compound; space group; method; net spin moment [Bohr magnetons per atom]
CsSiBr₃; No. 160; HSE06+D3; 0.0